Calculated properties

Formula; Case; Functional; Remark; Result
near-interfacial V_Ge center in a HfO₂-on-Ge(001) stack; 7.5 Å into the Ge from interface 1, the upper (001) face of Ge against HfO2, at a site bonded to 4 Ge; HSE06; "one site in one model; includes a wider rearrangement of the stack; a nearby site is lower; a lower state of another sort isn't counted; not converged with the cell's size; this method missed its lab check"; effective correlation energy U_eff at charge state 0 0.55 eV
vacant Ga site near the interface of pseudomorphic Al₀.₅Ga₀.₅N on GaN(0001); 6.2 Å into the GaN from interface 1, the Ga face, (0001), of GaN against Al0.5Ga0.5N, at a site bonded to 4 N; HISS; "one site in one model; a broken-symmetry spin state; the same calculation in HSE06 missed its lab check"; effective correlation energy U_eff at charge state 0 0.54 eV
Al-vacancy defect near the interface between Al₂O₃ and Al₀.₂₅Ga₀.₇₅N(0001); 0.8 Å into the Al0.25Ga0.75N from interface 1, the Ga face, (0001), of Al0.25Ga0.75N against Al2O3, at a site bonded to 3 N + 1 O; r²SCAN; "one site in one model; the defect moves or rebonds away from this site; includes a wider rearrangement of the stack; not converged with the cell's size; the same calculation in HSE06 missed its lab check"; "effective correlation energy U_eff at charge state +3 1.30 eV; effective correlation energy U_eff at charge state +2 0.18 eV"
N on O's site near the interface of SiO2 on Si(001); 0.3 Å into the Si from interface 2, at a site bonded to 2 Si; HISS; "one site in one model; includes a wider rearrangement of the stack; its depth differs with its charge; the same calculation in HSE06 missed its lab check"; effective correlation energy U_eff at charge state 0 0.12 eV
near-interface V_In at the cation-terminated In₀.₅Ga₀.₅As(001)/Al₂O₃ interface; 3.3 Å into the In0.5Ga0.5As from interface 2, the lower cation-terminated (001) face of In0.5Ga0.5As against Al2O3, at a site bonded to 4 As; HISS; "one site in one model; the defect moves or rebonds away from this site; not converged with the cell's size; the same calculation in HSE06 missed its lab check"; effective correlation energy U_eff at charge state +2 -1.37 eV
interstitial O near the interface of SiO2 on the polar faces of Al0.25Ga0.75N; 0.5 Å into the amorphous SiO2 from interface 2, the N face, (000-1), of Al0.25Ga0.75N against SiO2, bonded to 1 Ga + 1 Si at charge +2, bonded to 1 Ga + 1 Si at charge -2; HISS; "one site in one model; includes a wider rearrangement of the stack; the defect moves or rebonds away from this site; not converged with the cell's size; the same calculation in HSE06 missed its lab check"; effective correlation energy U_eff at charge state +1 0.73 eV
O vacancy near the interface of monoclinic ZrO₂(001) on amorphous SiO₂; 0.6 Å into the amorphous SiO2 from interface 2, at a site bonded to 1 Si + 1 Zr; r²SCAN; "one site in one model; not converged with the cell's size; the same calculation in HSE06 missed its lab check"; effective correlation energy U_eff at charge state +1 -0.90 eV
H_i near SiO₂/4H-SiC on the polar (0001) and (0001̄) faces (model 3); 1.7 Å into the 4H-SiC from interface 1, the Si face, (0001), of 4H-SiC against SiO2, bonded to 1 C at charge +1, bonded to 3 Si at charge -1; r²SCAN; "one site in one model; the same calculation in HSE06 missed its lab check"; effective correlation energy U_eff at charge state 0 -0.77 eV
N_O defect in a-Ga-Zn-O (Ga/Zn = 1/2); mean over sites; HSE06 (relaxed in HSE06); "a learned potential made the glass; not checked against measurements, and a related check on crystals missed"; effective two-electron correlation energy (U_eff) 0.26 eV
interstitial O₂ molecule in amorphous In-Ga-Zn oxide (In:Ga:Zn = 3:1:1); mean over sites beside voids; HISS; "a learned potential made the glass; not checked against measurements, and a related check on crystals missed"; effective two-electron correlation energy (U_eff) 0.28 eV
As_Ga close to the Al₂O₃–GaAs(001) interface, GaAs As-terminated; 2.5 Å into the GaAs from interface 2, the lower As-terminated (001) face of GaAs against Al2O3, at a site bonded to 4 As; TASK; "one site in one model; the same calculation in HSE06 missed its lab check"; effective correlation energy U_eff at charge state +1 -0.15 eV
interstitial O near the interface of amorphous Al2O3 on amorphous In3GaZn2O8; 7.3 Å into the amorphous In3GaZn2O8 from interface 2, bonded to 1 In + 1 O + 1 Zn at charge +2, bonded to 2 In + 2 Zn at charge -2; TASK; "one site in one model; not converged with the cell's size; the same calculation in HSE06 missed its lab check"; effective correlation energy U_eff at charge state +1 0.29 eV
an Al vacancy near the interface of Si3N4 on the polar faces of Al0.25Ga0.75N; 5.8 Å into the Al0.25Ga0.75N from interface 1, the metal face, (0001), of Al0.25Ga0.75N against Si3N4, at a site bonded to 4 N; HISS; "one site in one model; the defect moves or rebonds away from this site; the same calculation in HSE06 missed its lab check"; "effective correlation energy U_eff at charge state +3 1.24 eV; effective correlation energy U_eff at charge state +2 -0.40 eV; effective correlation energy U_eff at charge state +1 -0.40 eV; effective correlation energy U_eff at charge state 0 0.81 eV"
near-interfacial V_Si center in a Si₄O₅N₂-on-Si(001) stack; 5.1 Å into the Si from interface 1, at a site bonded to 4 Si; HISS; "one site in one model; a nearby site is lower; a lower state of another sort isn't counted; the same calculation in HSE06 missed its lab check"; effective correlation energy U_eff at charge state -1 0.20 eV
gallium vacancy near the interface of Al₂SiO₅ with the (0001) surface of GaN; 3.5 Å into the GaN from interface 1, the Ga face, (0001), of GaN against Al2SiO5, at a site bonded to 4 N; r²SCAN; "one site in one model; the same calculation in HSE06 missed its lab check"; "effective correlation energy U_eff at charge state -1 0.36 eV; effective correlation energy U_eff at charge state -2 0.52 eV"
near-interfacial V_Ge center in an Al₂O₃-on-Ge(001) stack; 0.6 Å into the Ge from interface 1, the upper (001) face of Ge against Al2O3, at a site bonded to 2 Ge + 2 O; HSE06; "one site in one model; includes a wider rearrangement of the stack; the carrier is trapped on other atoms nearby; its rebonding leaves an atom further out short of a bond; not converged with the cell's size; this method missed its lab check"; effective correlation energy U_eff at charge state -1 0.35 eV
V_As near the interface of coherently strained In₀.₅Al₀.₅As on In₀.₅Ga₀.₅As(001); 5.1 Å into the In0.5Al0.5As from interface 1, at a site bonded to 2 Al + 2 In; r²SCAN; "one site in one model; the defect moves or rebonds away from this site; includes a wider rearrangement of the stack; not converged with the cell's size; the same calculation in HSE06 missed its lab check"; effective correlation energy U_eff at charge state -2 -0.15 eV
interstitial H near the β-Ga₂O₃(-201)/a-Al₂O₃ interface; 4.2 Å into the amorphous Al2O3 from interface 2, bonded to 1 O at charge +1, bonded to 2 Al at charge -1; HISS; "one site in one model; its depth differs with its charge; the same calculation in HSE06 missed its lab check"; effective correlation energy U_eff at charge state 0 -3.07 eV
interstitial O near the interface of Hf0.5Zr0.5O2/SiO2 on Si(001); 0.1 Å into the Si from interface 4, the lower (001) face of Si against SiO2, bonded to 2 Si at charge 0, bonded to 2 Si at charge -2; TASK; "one site in one model; the defect moves or rebonds away from this site; not converged with the cell's size; its depth differs with its charge; the same calculation in HSE06 missed its lab check"; effective correlation energy U_eff at charge state -1 0.04 eV
interstitial oxygen near the interface between amorphous HfO₂ and the underlying amorphous In₂O₃; 2.3 Å into the amorphous In2O3 from interface 2, bonded to 1 In + 1 O at charge +2, bonded to 3 In at charge -2; HISS; "one site in one model; the defect moves or rebonds away from this site; not converged with the cell's size; its depth differs with its charge; the same calculation in HSE06 missed its lab check"; "effective correlation energy U_eff at charge state 0 0.96 eV; effective correlation energy U_eff at charge state -1 -0.74 eV"
interstitial O near SiO₂ on Si-strained Si₀.₇₅Ge₀.₂₅(001); 0.1 Å into the Si0.75Ge0.25 from interface 1, bonded to 2 Si at charge 0, bonded to 2 Si at charge -2; HISS; "one site in one model; its rebonding leaves an atom further out short of a bond; the same calculation in HSE06 missed its lab check"; effective correlation energy U_eff at charge state -1 -2.74 eV
O vacancy near the amorphous La₂O₃/amorphous HfO₂ interface; 3.2 Å into the amorphous HfO2 from interface 2, at a site bonded to 3 Hf; TASK; "one site in one model; the same calculation in HSE06 missed its lab check"; "effective correlation energy U_eff at charge state 0 0.78 eV; effective correlation energy U_eff at charge state -1 0.03 eV"
substitutional gallium (Ga_Si) near the interface in an amorphous SiO₂-on-InGaZnO₄ stack, both layers amorphous; 0.3 Å into the amorphous SiO2 from interface 2, at a site bonded to 4 O; HSE06; "one site in one model; involves a charge at which the stack's own anions bond to each other; this method missed its lab check"; effective correlation energy U_eff at charge state 0 0.36 eV
an O vacancy near the interface of amorphous SiO2 on β-Ga2O3(-201); 6.1 Å into the β-Ga2O3 from interface 1, at a site bonded to 4 Ga; TASK; "one site in one model; not converged with the cell's size; the same calculation in HSE06 missed its lab check"; effective correlation energy U_eff at charge state +1 -1.25 eV